Calculations on Ca<sub>2</sub>Hf<sub>2</sub>ZrO<sub>8</sub> in #12 with MACE-MPA-0 (machine-learned potential) yield a polycrystalline shear modulus in the Voigt-Reuss-Hill approximation of 47.65 GPa, an isotropic Young's modulus in the Voigt–Reuss–Hill (VRH) scheme of 125.5 GPa, a ν<sub>H</sub> of 0.317, an isotropic aggregate V<sub>P</sub> of 5.555 km/s, a S-wave velocity of the polycrystalline material of 2.875 km/s and a Debye temperature from elastic wave velocities of 392.5 K. With HSE06 hybrid DFT, we obtain for Li<sub>3</sub>GaN<sub>2</sub> (lithium gallium nitride) in #206 (-3% isotropic strain within the (110) plane) a calculated bandgap of 3.7 eV. As measured, unstrained Li3GaN2 (Li3AlN2 type, Ia-3) has an optical gap of 4.15 eV (298 K, optical absorbance and photoacoustic). With DFT (PBEsol), we obtain for Pb2CdSnTe4 in Cccm an electronic DOS in a window of about ±0.4 eV centered on the Fermi energy of 0.133 states/eV per atom. Calculations on Ta4MgC2As in P-6m2 with HSE06 hybrid DFT yield an electronic DOS in a window of about ±0.2 eV centered on the Fermi energy of 0.270 states/eV per atom, a polycrystalline shear modulus in the Voigt-Reuss-Hill approximation of 117.6 GPa, an isotropic Young's modulus in the Voigt–Reuss–Hill (VRH) scheme of 283.9 GPa, a C<sub>11</sub> of 318.5 GPa, a C<sub>12</sub> of 51.27 GPa and a C<sub>13</sub> of 110.7 GPa. With DD-r2SCANH, we obtain for Si (elemental silicon) in #12 (+3.6% isotropic strain within the (010) plane) a calculated direct gap E<sub>g</sub>,dir of 1.564 eV. Experimentally, unstrained Si (phase not stated) has a smallest direct gap of 3.4 eV (4.2 K, at Γ point). Calculations on BeP<sub>2</sub> (beryllium diphosphide) in #14 (under 2.5 GPa) with SevenNet-l3i5+D3(BJ) (machine-learned potential) yield a mean atomic volume of 15 Å^3/atom. With DD-PBE0, we obtain for Al<sub>6</sub>Se<sub>5</sub>S in #156 (+1.5% isotropic strain within the (0001) plane) a calculated bandgap of 2.1 eV. With PET-OMat-S+D3(BJ) (machine-learned potential), we obtain for WTi<sub>2</sub>S<sub>2</sub>Se<sub>4</sub> in #156 (-3% isotropic strain within the (0001) plane) a ΔE vs. the undeformed cell of 23.94 meV atom⁻¹ and an average in-plane stress (σ<sub>xx</sub> + σ<sub>yy</sub>)/2 (tensile > 0) of -6.336 GPa.